We ran B2GP-PLYP-D3(BJ)//ωB97X-D3(BJ) on Cl⁺ fragment ion production via e⁻ + YCl3(NH3) → YCl2(NH3) + Cl⁺ + 2e⁻ in the gas phase (remark: not checked against measurements) and found that its Eth (thermochemical, 0 K) is 18.59 eV.
We ran B2GP-PLYP-D3(BJ)//ωB97X-D3(BJ) on dissociative electron capture by gaseous RuO4 to give RuO3 + O⁻ (remark: not checked against measurements) and found that its Eth (thermochemical, 0 K) is 3.07 eV.
We ran PBE0-D3(BJ)//ωB97X-D3(BJ) on dissociative electron capture by gaseous GaH3(C2H4) to give GaH2(C2H4)⁻ and atomic hydrogen (remark: not checked against measurements) and found that its Eth (thermochemical, 0 K) is 1.59 eV.
When the gas-phase ion-pair formation e⁻ + SiMe2(OH)2 → SiMe2(OH)⁺ + OH⁻ + e⁻ is calculated with B2GP-PLYP-D3(BJ)//ωB97X-D3(BJ) (remark: not checked against measurements), the Eth (thermochemical, 0 K) is 10.08 eV.
We ran PBE0-D3(BJ)//ωB97X-D3(BJ) on the F⁻ + VF3⁺ ion-pair channel of gas-phase VF4 under electron impact (remark: not checked against measurements; a structure keeps a stray imaginary mode) and found that its Eth (thermochemical, 0 K) is 11.44 eV.
We ran B2GP-PLYP-D3(BJ)//ωB97X-D3(BJ) on the gas-phase dissociative ionization e⁻ + BCl2(OMe) → BCl(OMe)⁺ + Cl + 2 e⁻ (remark: not checked against measurements) and found that its Eth (thermochemical, 0 K) is 11.58 eV.
When the gas-phase dissociative electron attachment e⁻ + SiMe2Cl → SiMeCl + CH3⁻ is calculated with ωB97M-V//ωB97X-D3(BJ) (remark: not checked against measurements), the Eth (thermochemical, 0 K) is 2.23 eV.
We ran PBE0-D3(BJ)//ωB97X-D3(BJ) on the gas-phase dissociative electron attachment e⁻ + GaCl3(C2H4) → GaCl2(C2H4) + Cl⁻ (remark: not checked against measurements) and found that its Eth (thermochemical, 0 K) is 0.45 eV.
When the gas-phase ion-pair formation e⁻ + W(C6H6)(CO)2 → W(CO)2⁻ + C6H6⁺ + e⁻ is calculated with PBE0-D3(BJ)//ωB97X-D3(BJ) (remark: not checked against measurements), the Eth (thermochemical, 0 K) is 10.96 eV.
When the gas-phase dissociative ionization e⁻ + BMe2Cl → BMe2⁺ + Cl + 2 e⁻ is calculated with r2SCAN-D4//ωB97X-D3(BJ) (remark: not checked against measurements), the Eth (thermochemical, 0 K) is 11.33 eV.
When the gas-phase ion-pair formation e⁻ + AlMe(NMe2) → AlMe⁺ + NMe2⁻ + e⁻ is calculated with ωB97M-V//ωB97X-D3(BJ) (remark: not checked against measurements), the Eth (thermochemical, 0 K) is 9.48 eV.
When the gas-phase dissociative ionization e⁻ + SiFCl2I → SiFClI⁺ + Cl + 2 e⁻ is calculated with r2SCAN-D4//ωB97X-D3(BJ) (remark: not checked against measurements), the Eth (thermochemical, 0 K) is 12.48 eV.
We ran B2GP-PLYP-D3(BJ)//ωB97X-D3(BJ) on the gas-phase electron–SiBr2 collision process yielding the SiBr⁺ fragment ion, a neutral Br atom and 2 free electrons (remark: not checked against measurements) and found that its Eth (thermochemical, 0 K) is 10.88 eV.
We ran B2GP-PLYP-D3(BJ)//ωB97X-D3(BJ) on the gas-phase dissociative ionization e⁻ + ZrCl3(dmp) → ZrCl2(dmp) + Cl⁺ + 2 e⁻ (dmp: 3-dimethylaminopropyl) (remark: not checked against measurements) and found that its Eth (thermochemical, 0 K) is 17.87 eV.
We ran r2SCAN-D4//ωB97X-D3(BJ) on the gas-phase dissociative ionization e⁻ + Co(PF3)3 → Co(PF3)2 + PF3⁺ + 2 e⁻ (remark: not checked against measurements; the double hybrid and the other functionals disagree) and found that its Eth (thermochemical, 0 K) is 12.82 eV.
When dissociative electron capture by gaseous SO(OH)2 to give S(OH)2 + O⁻ (parent molecule: sulfurous acid) is calculated with B2GP-PLYP-D3(BJ)//ωB97X-D3(BJ) (remark: not checked against measurements), the Eth (thermochemical, 0 K) is 3.49 eV.
We ran CCSD(T)//ωB97X-D3(BJ) on H⁺ fragment ion production via e⁻ + IrH(CO)3 → Ir(CO)3 + H⁺ + 2e⁻ in the gas phase (remark: not checked against measurements) and found that its Eth (thermochemical, 0 K) is 17.00 eV.
We ran B2GP-PLYP-D3(BJ)//ωB97X-D3(BJ) on the H⁻ + SbCl2⁺ ion-pair channel of gas-phase SbHCl2 under electron impact (remark: not checked against measurements) and found that its Eth (thermochemical, 0 K) is 10.28 eV.
When the gas-phase ion-pair formation e⁻ + GaMe2(CF3) → GaMe(CF3)⁺ + CH3⁻ + e⁻ is calculated with CCSD(T)//ωB97X-D3(BJ) (remark: not checked against measurements), the Eth (thermochemical, 0 K) is 10.31 eV.
We ran r2SCAN-D4//ωB97X-D3(BJ) on the gas-phase dissociative electron attachment e⁻ + Nb(NtBu)(NEt2)3 → Nb(NEt2)3 + NtBu⁻ (remark: not checked against measurements) and found that its Eth (thermochemical, 0 K) is 5.23 eV.
We ran B2GP-PLYP-D3(BJ)//ωB97X-D3(BJ) on the gas-phase dissociative electron attachment e⁻ + CF3OCF=CF2 → CF3OCCF2⁻ + F (parent molecule: perfluoro(methyl vinyl ether)) (remark: not checked against measurements) and found that its Eth (thermochemical, 0 K) is 2.44 eV.
We ran r2SCAN-D4//ωB97X-D3(BJ) on the gas-phase dissociative ionization e⁻ + SiMeI2 → SiI2⁺ + CH3 + 2 e⁻ (remark: not checked against measurements) and found that its Eth (thermochemical, 0 K) is 10.63 eV.
When the gas-phase electron–MoI5 collision process yielding the MoI4⁺ fragment ion, a neutral I atom and 2 free electrons is calculated with r2SCAN-D4//ωB97X-D3(BJ) (remark: not checked against measurements), the Eth (thermochemical, 0 K) is 8.49 eV.
When the gas-phase dissociative ionization e⁻ + PH(tBu) → PH + tBu⁺ + 2 e⁻ is calculated with r2SCAN-D4//ωB97X-D3(BJ) (remark: not checked against measurements), the Eth (thermochemical, 0 K) is 9.12 eV.
When the gas-phase dissociative ionization e⁻ + PH2Br → PHBr + H⁺ + 2 e⁻ is calculated with B2GP-PLYP-D3(BJ)//ωB97X-D3(BJ) (remark: not checked against measurements), the Eth (thermochemical, 0 K) is 16.74 eV.
When dissociative electron capture by gaseous SF2 to give SF⁻ and atomic fluorine is calculated with r2SCAN-D4//ωB97X-D3(BJ) (remark: not checked against measurements), the Eth (thermochemical, 0 K) is 1.68 eV.
We ran ωB97M-V//ωB97X-D3(BJ) on the gas-phase dissociative electron attachment e⁻ + FeCpEt(CO) → FeCp(CO)⁻ + C2H5 (remark: not checked against measurements; a ground state's spin is unsure; spin-contaminated) and found that its Eth (thermochemical, 0 K) is 1.15 eV.
We ran PBE0-D3(BJ)//ωB97X-D3(BJ) on the gas-phase dissociative electron attachment e⁻ + MnCl(CO) → MnCl⁻ + CO (remark: not checked against measurements) and found that its Eth (thermochemical, 0 K) is -0.46 eV.
We ran PBE0-D3(BJ)//ωB97X-D3(BJ) on the gas-phase dissociative electron attachment e⁻ + MnCl3 → MnCl2 + Cl⁻ (remark: not checked against measurements) and found that its Eth (thermochemical, 0 K) is -1.78 eV.
We ran B2GP-PLYP-D3(BJ)//ωB97X-D3(BJ) on the gas-phase dissociative ionization e⁻ + GaMe2(NHMe) → GaMe2 + NHMe⁺ (rearranged) + 2 e⁻ (remark: not checked against measurements) and found that its Eth (thermochemical, 0 K) is 9.66 eV.
We ran ωB97M-V//ωB97X-D3(BJ) on the gas-phase dissociative electron attachment e⁻ + CoMe → Co⁻ + CH3 (remark: not checked against measurements) and found that its Eth (thermochemical, 0 K) is 1.61 eV.
We ran B2GP-PLYP-D3(BJ)//ωB97X-D3(BJ) on the gas-phase dissociative ionization e⁻ + Nb(NEt2)3 → Nb(NEt2)2⁺ (rearranged) + NEt2 + 2 e⁻ (remark: not checked against measurements) and found that its Eth (thermochemical, 0 K) is 8.72 eV.